Computed values

[r2SCAN+rVV10] C20H24N6NiO4 in P-1, triclinic: bulk modulus = 14 GPa
[r²SCAN] Sc2Mo4Si5 in Ibam, orthorhombic: bulk modulus = 191 GPa
[r2SCAN+U] V4O9 in Pnma, orthorhombic: bulk modulus = 117 GPa
[r2SCAN+rVV10] CdAlBiTe in R3m, rhombohedral: bulk modulus = 44 GPa